First-principles data

antipolar orthorhombic (Pbca) HfO2 with Si on 6.25% of the cation sites, clamped to the polar phase's (001) plane at 0% biaxial strain, in its own lowest orientation, one quasi-random Hf30Si2O64 cell / r2SCAN+rVV10 / volume per cation: 32.90 Å^3 / half the trace of the in-plane stress tensor (tensile positive): 5.1 GPa
polar orthorhombic (Pca21) Hf0.5Zr0.5O2 with Ce on 6.25% of the cation sites, epitaxial constraint: polar phase (111), biaxial strain +1%, orientation of lowest energy for this phase, 1 SQS, Hf15Zr15Ce2O64 / r2SCAN+rVV10 / volume per cation: 34.41 Å^3 / half the trace of the in-plane stress tensor (tensile positive): 3.8 GPa
wurtzite GaN in which Zn replaces 12.5% of the cations and 4.17% of the N sites are left vacant for charge compensation, no applied stress, one SQS realization with cell contents Ga42Zn6N46 / r2SCAN+rVV10 / volume per cation: 23.02 Å^3 / ratio of lattice constants c/a: 1.628 / average internal cell parameter u, in units of c: 0.3773
zinc blende GaN with Zn on 25% of the cation sites and Zr on 25% of the cation sites, stress-free, one quasi-random Ga24Zn12Zr12N48 cell / r2SCAN+rVV10 / volume per cation: 24.89 Å^3
Co-doped tetragonal (P42/nmc) HfO2 with Co on 6.25% of cation sites and compensating vacancies on 3.12% of O sites, no applied stress, one SQS realization with cell contents Hf30Co2O62 / r2SCAN+rVV10 (remark: the tetragonal cell is distorted, and is tetragonal only on average) / volume per cation: 32.84 Å^3 / total spin magnetic moment per cell, from a ferromagnetic starting configuration: 6 μ_B
wurtzite ZnO containing 66.7 at.% magnesium relative to total cations, stress-free, one Mg32Zn16O48 SQS, homogeneous ferroelectric reversal along the path through the layered-hexagonal nonpolar reference / r2SCAN+rVV10 / volume per cation site at the transition state: 22.86 Å^3 / c/a (TS): 1.400 / theoretical energy band gap (at the transition state): 2.95 eV
Y,F-codoped polar orthorhombic ZrO2 (Pca2₁) with Y on 3.12% of cation sites and F on 1.56% of anion sites, no applied stress, one SQS realization with cell contents Zr31YO63F / r2SCAN+rVV10 / volume per cation: 34.09 Å^3 / mean displacement of the anions along the polar axis from the cubic fluorite positions: 0.286 Å
layered hexagonal AlN (layers constrained to be planar) with 33.3% of the cations replaced by Sc atoms that fill adjacent basal planes one after another, σ = 0, Al32Sc16N48 supercell / r2SCAN+rVV10 / volume per cation: 21.92 Å^3 / ratio of lattice constants c/a: 1.217
polar orthorhombic (Pca21) ZrO2, (001) film at +1% biaxial strain, uniform polarization reversal with oxygen crossing the cation planes, through Pbcm / r2SCAN+rVV10 / volume per cation site at the transition state: 33.32 Å^3 / theoretical energy band gap (at the transition state): 4.26 eV
Gd-doped tetragonal (P42/nmc) HfO2 with Gd on 6.25% of cation sites and compensating vacancies on 1.56% of O sites, epitaxial constraint: polar phase (111), biaxial strain +1%, orientation of lowest energy for this phase, 1 SQS, Hf30Gd2O63 / r2SCAN+rVV10 (remark: the tetragonal cell is distorted, and is tetragonal only on average) / volume per cation: 33.51 Å^3 / half the trace of the in-plane stress tensor (tensile positive): 0.0 GPa
polar orthorhombic (Pca21) HfO2 with La on 6.25% of the cation sites and Nb on 6.25% of the cation sites, (001)-oriented film at +2% biaxial strain, single Hf28La2Nb2O64 special quasirandom structure / r2SCAN+rVV10 / volume per cation: 34.75 Å^3 / mean displacement of the anions along the polar axis from the cubic fluorite positions: 0.251 Å / half the trace of the in-plane stress tensor (tensile positive): 7.7 GPa
polar orthorhombic (Pca21) Hf0.5Zr0.5O2 with Mg on 3.12% of the cation sites and compensating vacancies on 1.56% of the O sites, (001) film at -3% biaxial strain, one quasi-random Zr16Hf15MgO63 cell, uniform polarization reversal with the polar and spacer layers swapping roles / r2SCAN+rVV10 / volume per cation site at the transition state: 32.12 Å^3 / theoretical energy band gap (at the transition state): 4.30 eV
B-doped layered hexagonal GaN (16.7% of cation sites, layers held flat), εxx = εyy = -3% referred to the wurtzite phase's (0001) plane, one SQS realization, Ga40B8N48 / r2SCAN+rVV10 / volume per cation: 22.95 Å^3 / ratio of lattice constants c/a: 2.007 / half the trace of the in-plane stress tensor (tensile positive): -13.8 GPa
wurtzite Al0.83Sc0.17N containing 2.08 at.% indium relative to total cations, no applied stress, one SQS realization with cell contents Al39Sc8InN48 / r2SCAN+rVV10 / volume per cation: 22.08 Å^3 / ratio of lattice constants c/a: 1.578 / average internal cell parameter u, in units of c: 0.3859
polar orthorhombic (Pca21) ZrO2 with Ga on 6.25% of the cation sites and Ta on 6.25% of the cation sites, no applied stress, one SQS realization with cell contents Zr28Ga2Ta2O64 / r2SCAN+rVV10 / volume per cation: 33.57 Å^3 / mean displacement of the anions along the polar axis from the cubic fluorite positions: 0.258 Å
polar orthorhombic (Pca21) ZrO2 with Ca on 3.12% of the cation sites and compensating vacancies on 1.56% of the O sites, (111) film at +1% biaxial strain, one quasi-random Zr31CaO63 cell, uniform polarization reversal through the tetragonal structure / r2SCAN+rVV10 / volume per cation site at the transition state: 34.29 Å^3 / theoretical energy band gap (at the transition state): 4.25 eV
polar orthorhombic (Pca21) ZrO2 with Sr on 3.12% of the cation sites and compensating vacancies on 1.56% of the O sites, (111) film at +2% biaxial strain, one quasi-random Zr31SrO63 cell, lowest unconstrained path found for polarization reversal in 32 formula units / r2SCAN+rVV10 / volume per cation site at the transition state: 34.67 Å^3 / theoretical energy band gap (at the transition state): 4.19 eV
wurtzite-type GaN with magnesium substituted on 4.17% and germanium on 4.17% of the cation sites, no applied stress, one SQS realization with cell contents Ga44Mg2Ge2N48 / r2SCAN+rVV10 / volume per cation: 22.69 Å^3 / ratio of lattice constants c/a: 1.628 / average internal cell parameter u, in units of c: 0.3770
Ca-doped polar orthorhombic Hf0.5Zr0.5O2 (Pca2₁) with Ca on 3.12% of cation sites and charge-compensating vacancies on 1.56% of O sites, uniform switching with polar-spacer interchange, (001) film, ε_biax = -2%, one quasirandom Zr16Hf15CaO63 cell / r2SCAN+rVV10 / volume per cation site at the transition state: 32.76 Å^3 / theoretical energy band gap (at the transition state): 4.27 eV
Sc-doped polar orthorhombic Hf0.5Zr0.5O2 (Pca2₁) with Sc on 6.25% of cation sites and charge-compensating vacancies on 1.56% of O sites, (001)-oriented film at +2% biaxial strain, single Hf15Zr15Sc2O63 special quasirandom structure / r2SCAN+rVV10 / volume per cation: 34.46 Å^3 / mean displacement of the anions along the polar axis from the cubic fluorite positions: 0.252 Å / half the trace of the in-plane stress tensor (tensile positive): 8.2 GPa
Al,F-codoped polar orthorhombic HfO2 (Pca2₁) with Al on 12.5% of cation sites and F on 6.25% of anion sites, σ = 0, Hf28Al4O60F4 SQS (one configuration), homogeneous P reversal through Pbcm, O anions traversing the metal planes / r2SCAN+rVV10 (remark: a more distorted form of the stress-free polar phase is lower) / volume per cation site at the transition state: 31.88 Å^3 / theoretical energy band gap (at the transition state): 4.60 eV
Mg-doped tetragonal (P42/nmc) ZrO2 with Mg on 3.12% of cation sites and compensating vacancies on 1.56% of O sites, epitaxial constraint: polar phase (001), biaxial strain 0%, orientation of lowest energy for this phase, 1 SQS, Zr31MgO63 / r2SCAN+rVV10 / volume per cation: 33.77 Å^3 / half the trace of the in-plane stress tensor (tensile positive): 1.4 GPa
wurtzite-type AlN with beryllium substituted on 25% and germanium on 25% of the cation sites, no applied stress, one SQS realization with cell contents Al24Be12Ge12N48 / r2SCAN+rVV10 / volume per cation: 19.72 Å^3 / ratio of lattice constants c/a: 1.616 / average internal cell parameter u, in units of c: 0.3784
tetragonal (P42/nmc) HfO2 doped with 18.8 at.% Si (cation basis), no applied stress, one SQS realization with cell contents Hf26Si6O64 / r2SCAN+rVV10 (remark: the tetragonal cell is distorted, and is tetragonal only on average) / volume per cation: 32.35 Å^3
Gd-doped tetragonal (P42/nmc) ZrO2 with Gd on 6.25% of cation sites and compensating vacancies on 1.56% of O sites, epitaxial constraint: polar phase (111), biaxial strain -2%, orientation of lowest energy for this phase, 1 SQS, Zr30Gd2O63 / r2SCAN+rVV10 / volume per cation: 33.64 Å^3 / half the trace of the in-plane stress tensor (tensile positive): -3.0 GPa
tetragonal (P42/nmc) Hf0.5Zr0.5O2 doped with 6.25 at.% Ti (cation basis), epitaxial constraint: polar phase (111), biaxial strain +1%, orientation of lowest energy for this phase, 1 SQS, Hf15Zr15Ti2O64 / r2SCAN+rVV10 / volume per cation: 33.35 Å^3 / half the trace of the in-plane stress tensor (tensile positive): -0.4 GPa
halite-type ZnO with strontium replacing 16.7% of the host cations, no applied stress, one SQS realization with cell contents Zn40Sr8O48 / r2SCAN+rVV10 / volume per cation: 22.27 Å^3
Ga-doped tetragonal (P42/nmc) Hf0.5Zr0.5O2 with Ga on 6.25% of cation sites and compensating vacancies on 1.56% of O sites, epitaxial constraint: polar phase (111), biaxial strain -3%, orientation of lowest energy for this phase, 1 SQS, Hf15Zr15Ga2O63 / r2SCAN+rVV10 (remark: the tetragonal cell is distorted, and is tetragonal only on average) / volume per cation: 33.63 Å^3 / half the trace of the in-plane stress tensor (tensile positive): 0.0 GPa
La-doped layered hexagonal Al0.67Sc0.33N (16.7% of cation sites, layers held flat), εxx = εyy = -2% referred to the wurtzite phase's (0001) plane, one SQS realization, Al24Sc16La8N48 / r2SCAN+rVV10 / volume per cation: 24.37 Å^3 / ratio of lattice constants c/a: 1.499 / half the trace of the in-plane stress tensor (tensile positive): -18.0 GPa
wurtzite Al0.75Sc0.25N containing 16.7 at.% lanthanum relative to total cations, (0001)-oriented film at +2% biaxial strain, single Al28Sc12La8N48 special quasirandom structure / r2SCAN+rVV10 / volume per cation: 25.96 Å^3 / ratio of lattice constants c/a: 1.484 / average internal cell parameter u, in units of c: 0.4028 / half the trace of the in-plane stress tensor (tensile positive): 4.2 GPa
antipolar orthorhombic (Pbca) ZrO2 with Sc on 6.25% of the cation sites and compensating vacancies on 1.56% of the O sites, clamped to the polar phase's (111) plane at +1% biaxial strain, in its own lowest orientation, one quasi-random Zr30Sc2O63 cell / r2SCAN+rVV10 / volume per cation: 34.12 Å^3 / half the trace of the in-plane stress tensor (tensile positive): 4.2 GPa
wurtzite Al0.75Sc0.25N with In on 12.5% of the cation sites, stress-free, one quasi-random Al30Sc12In6N48 cell / r2SCAN+rVV10 / volume per cation: 23.61 Å^3 / ratio of lattice constants c/a: 1.564 / average internal cell parameter u, in units of c: 0.3886